1. RbAlSiO4 (Pna21), holes: HSE06 + SOC thermoelectric power (TEP) at 600 K with doping of 1e+18 per cubic centimetre 772 uV/K, thermoelectric power (TEP) at 600 K with doping of 1e+19 per cubic centimetre 574 uV/K, thermoelectric power (TEP) at 600 K with doping of 1e+20 per cubic centimetre 376 uV/K, thermoelectric power (TEP) at 600 K with doping of 1e+21 per cubic centimetre 183 uV/K
2. Na2MgSi5O12 (P2/c), electrons: r2SCAN + SOC thermoelectric power (TEP) at 600 K with doping of 1e+18 per cubic centimetre -479 uV/K, thermoelectric power (TEP) at 600 K with doping of 1e+19 per cubic centimetre -284 uV/K, thermoelectric power (TEP) at 600 K with doping of 1e+20 per cubic centimetre -113 uV/K
3. calcium magnesium oxide (CaMg$_3$O$_4$) (Pmmm), electrons in the conduction band: HSE06 + SOC thermoelectric power (TEP) at 600 K with doping of 1e+18 per cubic centimetre -449 uV/K, thermoelectric power (TEP) at 600 K with doping of 1e+19 per cubic centimetre -256 uV/K, thermoelectric power (TEP) at 600 K with doping of 1e+20 per cubic centimetre -95 uV/K
4. ordered HfSe$_{1.5}$S$_{1.5}$ (Pm), electrons in the conduction band: HSE06 + SOC thermoelectric power (TEP) at 600 K with doping of 1e+18 per cubic centimetre -676 uV/K, thermoelectric power (TEP) at 600 K with doping of 1e+19 per cubic centimetre -478 uV/K, thermoelectric power (TEP) at 600 K with doping of 1e+20 per cubic centimetre -283 uV/K, thermoelectric power (TEP) at 600 K with doping of 1e+21 per cubic centimetre -100 uV/K
5. Sr2Ge3O8 (C2/m), electrons: HSE06 + SOC thermoelectric power (TEP) at 600 K with doping of 1e+18 per cubic centimetre -459 uV/K, thermoelectric power (TEP) at 600 K with doping of 1e+19 per cubic centimetre -265 uV/K, thermoelectric power (TEP) at 600 K with doping of 1e+20 per cubic centimetre -101 uV/K
6. Cu2InGaTe4 (I-42m), electrons: r2SCAN + SOC (remark: The undoped crystal's own electrons and holes change the coefficient by 10 μV/K or more up to 10¹⁸ per cm³ at 300 K, up to 10¹⁹ at 600 K and up to 10¹⁹ at 900 K, and the second set's often at heavier doping and lower temperature too. Those values hang on the gap, and on giving electrons and holes the same relaxation time. r2SCAN usually makes a gap too narrow. HSE06 gives these bands a gap of 0.62 eV) thermoelectric power (TEP) at 600 K with doping of 1e+18 per cubic centimetre -122 uV/K, thermoelectric power (TEP) at 600 K with doping of 1e+19 per cubic centimetre -189 uV/K, thermoelectric power (TEP) at 600 K with doping of 1e+20 per cubic centimetre -95 uV/K
7. wurtzite AlAs (P6$_3$mc), electrons in the conduction band: HSE06 + SOC thermoelectric power (TEP) at 600 K with doping of 1e+18 per cubic centimetre -674 uV/K, thermoelectric power (TEP) at 600 K with doping of 1e+19 per cubic centimetre -476 uV/K, thermoelectric power (TEP) at 600 K with doping of 1e+20 per cubic centimetre -281 uV/K, thermoelectric power (TEP) at 600 K with doping of 1e+21 per cubic centimetre -108 uV/K
8. bismuth titanium niobium oxide (BiTiNbO$_6$) (P1), electrons in the conduction band: r2SCAN + SOC thermoelectric power (TEP) at 600 K with doping of 1e+18 per cubic centimetre -679 uV/K, thermoelectric power (TEP) at 600 K with doping of 1e+19 per cubic centimetre -481 uV/K, thermoelectric power (TEP) at 600 K with doping of 1e+20 per cubic centimetre -290 uV/K, thermoelectric power (TEP) at 600 K with doping of 1e+21 per cubic centimetre -120 uV/K
9. Ga2S3 (Cm), holes: HSE06 + SOC thermoelectric power (TEP) at 600 K with doping of 1e+18 per cubic centimetre 698 uV/K, thermoelectric power (TEP) at 600 K with doping of 1e+19 per cubic centimetre 499 uV/K, thermoelectric power (TEP) at 600 K with doping of 1e+20 per cubic centimetre 302 uV/K, thermoelectric power (TEP) at 600 K with doping of 1e+21 per cubic centimetre 115 uV/K
10. vanadium zinc nitride (V$_3$Zn$_2$N) (P4$_1$32), free holes: r2SCAN + SOC (remark: The undoped crystal's own electrons and holes change the coefficient by 10 μV/K or more up to 10²¹ per cm³ at 300 K, up to 10²¹ at 600 K and up to 10²¹ at 900 K, and the second set's often at heavier doping and lower temperature too. Those values, of which some even have their sign reversed, hang on the overlap, and on giving electrons and holes the same relaxation time. r2SCAN can close a real gap. HSE06 gives these bands no gap) thermoelectric power (TEP) at 600 K with doping of 1e+18 per cubic centimetre -20 uV/K, thermoelectric power (TEP) at 600 K with doping of 1e+19 per cubic centimetre -20 uV/K, thermoelectric power (TEP) at 600 K with doping of 1e+20 per cubic centimetre -18 uV/K, thermoelectric power (TEP) at 600 K with doping of 1e+21 per cubic centimetre 10 uV/K
11. Ta-Mn-Co-Al compound TaMnCoAl (F-43m), free holes: HSE06 + SOC thermoelectric power (TEP) at 600 K with doping of 1e+18 per cubic centimetre 622 uV/K, thermoelectric power (TEP) at 600 K with doping of 1e+19 per cubic centimetre 426 uV/K, thermoelectric power (TEP) at 600 K with doping of 1e+20 per cubic centimetre 243 uV/K, thermoelectric power (TEP) at 600 K with doping of 1e+21 per cubic centimetre 127 uV/K
12. lithium tin selenide (Li$_2$SnSe$_3$) (Cc), free holes: HSE06 + SOC thermoelectric power (TEP) at 600 K with doping of 1e+18 per cubic centimetre 609 uV/K, thermoelectric power (TEP) at 600 K with doping of 1e+19 per cubic centimetre 412 uV/K, thermoelectric power (TEP) at 600 K with doping of 1e+20 per cubic centimetre 227 uV/K, thermoelectric power (TEP) at 600 K with doping of 1e+21 per cubic centimetre 92 uV/K
13. strontium tin selenide (SrSnSe$_2$) (Cm), free holes: r2SCAN + SOC (remark: The undoped crystal's own electrons and holes change the coefficient by 10 μV/K or more up to 10¹⁸ per cm³ at 600 K and up to 10¹⁹ at 900 K, and the second set's often at heavier doping and lower temperature too. Those values hang on the gap, and on giving electrons and holes the same relaxation time. r2SCAN usually makes a gap too narrow. HSE06 gives these bands a gap of 0.62 eV) thermoelectric power (TEP) at 600 K with doping of 1e+18 per cubic centimetre 407 uV/K, thermoelectric power (TEP) at 600 K with doping of 1e+19 per cubic centimetre 231 uV/K, thermoelectric power (TEP) at 600 K with doping of 1e+20 per cubic centimetre 111 uV/K
14. calcium indium fluoride (CaInF$_5$) (C2/c), electrons in the conduction band: HSE06 + SOC thermoelectric power (TEP) at 600 K with doping of 1e+18 per cubic centimetre -525 uV/K, thermoelectric power (TEP) at 600 K with doping of 1e+19 per cubic centimetre -328 uV/K, thermoelectric power (TEP) at 600 K with doping of 1e+20 per cubic centimetre -147 uV/K
15. LaAl(BO3)2 (R-3), holes: r2SCAN + SOC thermoelectric power (TEP) at 600 K with doping of 1e+18 per cubic centimetre 852 uV/K, thermoelectric power (TEP) at 600 K with doping of 1e+19 per cubic centimetre 654 uV/K, thermoelectric power (TEP) at 600 K with doping of 1e+20 per cubic centimetre 456 uV/K, thermoelectric power (TEP) at 600 K with doping of 1e+21 per cubic centimetre 257 uV/K
16. hafnium copper phosphide (HfCu$_2$P$_2$) (P-3m1), free holes: r2SCAN + SOC (remark: The undoped crystal's own electrons and holes change the coefficient by 10 μV/K or more up to 10²¹ per cm³ at 300 K, up to 10²¹ at 600 K and up to 10²¹ at 900 K, and the second set's often at heavier doping and lower temperature too. Those values, of which some even have their sign reversed, hang on the overlap, and on giving electrons and holes the same relaxation time. r2SCAN can close a real gap) thermoelectric power (TEP) at 600 K with doping of 1e+18 per cubic centimetre -4 uV/K, thermoelectric power (TEP) at 600 K with doping of 1e+19 per cubic centimetre -4 uV/K, thermoelectric power (TEP) at 600 K with doping of 1e+20 per cubic centimetre -3 uV/K, thermoelectric power (TEP) at 600 K with doping of 1e+21 per cubic centimetre 9 uV/K
17. Pd2Sb (Cmc21), electrons: HSE06 + SOC thermoelectric power (TEP) at 600 K with doping of 1e+18 per cubic centimetre -2 uV/K, thermoelectric power (TEP) at 600 K with doping of 1e+19 per cubic centimetre -2 uV/K, thermoelectric power (TEP) at 600 K with doping of 1e+20 per cubic centimetre -2 uV/K, thermoelectric power (TEP) at 600 K with doping of 1e+21 per cubic centimetre 0 uV/K
18. BaPdAs2 (Cmcm), holes: r2SCAN + SOC (remark: The undoped crystal's own electrons and holes change the coefficient by 10 μV/K or more up to 10²¹ per cm³ at 300 K, up to 10²¹ at 600 K and up to 10²¹ at 900 K, and the second set's often at heavier doping and lower temperature too. Those values, of which some even have their sign reversed, hang on the overlap, and on giving electrons and holes the same relaxation time. r2SCAN can close a real gap. HSE06 gives these bands no gap) thermoelectric power (TEP) at 600 K with doping of 1e+18 per cubic centimetre 1 uV/K, thermoelectric power (TEP) at 600 K with doping of 1e+19 per cubic centimetre 1 uV/K, thermoelectric power (TEP) at 600 K with doping of 1e+20 per cubic centimetre 1 uV/K, thermoelectric power (TEP) at 600 K with doping of 1e+21 per cubic centimetre 0 uV/K
19. Ga$_4$SnSb$_2$Se (I-42m), free holes: HSE06 + SOC thermoelectric power (TEP) at 600 K with doping of 1e+18 per cubic centimetre 519 uV/K, thermoelectric power (TEP) at 600 K with doping of 1e+19 per cubic centimetre 331 uV/K, thermoelectric power (TEP) at 600 K with doping of 1e+20 per cubic centimetre 167 uV/K, thermoelectric power (TEP) at 600 K with doping of 1e+21 per cubic centimetre 72 uV/K
20. Ba$_2$Ca$_2$Sb$_2$S (I4/mmm), free holes: r2SCAN + SOC (remark: The undoped crystal's own electrons and holes change the coefficient by 10 μV/K or more up to 10¹⁹ per cm³ at 900 K, and the second set's often at heavier doping and lower temperature too. Those values hang on the gap, and on giving electrons and holes the same relaxation time. r2SCAN usually makes a gap too narrow. HSE06 gives these bands a gap of 0.88 eV) thermoelectric power (TEP) at 600 K with doping of 1e+18 per cubic centimetre 544 uV/K, thermoelectric power (TEP) at 600 K with doping of 1e+19 per cubic centimetre 352 uV/K, thermoelectric power (TEP) at 600 K with doping of 1e+20 per cubic centimetre 174 uV/K, thermoelectric power (TEP) at 600 K with doping of 1e+21 per cubic centimetre 44 uV/K
21. LiCaN (Pnma), electrons: HSE06 + SOC thermoelectric power (TEP) at 600 K with doping of 1e+18 per cubic centimetre -433 uV/K, thermoelectric power (TEP) at 600 K with doping of 1e+19 per cubic centimetre -241 uV/K, thermoelectric power (TEP) at 600 K with doping of 1e+20 per cubic centimetre -86 uV/K
22. CdGaAsS (R3m), free holes: HSE06 + SOC thermoelectric power (TEP) at 600 K with doping of 1e+18 per cubic centimetre 509 uV/K, thermoelectric power (TEP) at 600 K with doping of 1e+19 per cubic centimetre 319 uV/K, thermoelectric power (TEP) at 600 K with doping of 1e+20 per cubic centimetre 169 uV/K, thermoelectric power (TEP) at 600 K with doping of 1e+21 per cubic centimetre 64 uV/K
23. CaAl$_2$Si$_2$O$_8$ (P2$_1$), free holes: r2SCAN + SOC (remark: The holes are so heavy that they may hop rather than move in bands, which the calculation assumes) thermoelectric power (TEP) at 600 K with doping of 1e+18 per cubic centimetre 762 uV/K, thermoelectric power (TEP) at 600 K with doping of 1e+19 per cubic centimetre 563 uV/K, thermoelectric power (TEP) at 600 K with doping of 1e+20 per cubic centimetre 365 uV/K, thermoelectric power (TEP) at 600 K with doping of 1e+21 per cubic centimetre 171 uV/K
24. copper mercury tin sulfide (Cu$_2$HgSnS$_4$) (Pmn2$_1$), electrons in the conduction band: r2SCAN + SOC (remark: The undoped crystal's own electrons and holes change the coefficient by 10 μV/K or more up to 10¹⁸ per cm³ at 300 K, up to 10¹⁹ at 600 K and up to 10¹⁹ at 900 K, and the second set's often at heavier doping and lower temperature too. Those values hang on the gap, and on giving electrons and holes the same relaxation time. r2SCAN usually makes a gap too narrow. HSE06 gives these bands a gap of 0.74 eV) thermoelectric power (TEP) at 600 K with doping of 1e+18 per cubic centimetre -81 uV/K, thermoelectric power (TEP) at 600 K with doping of 1e+19 per cubic centimetre -93 uV/K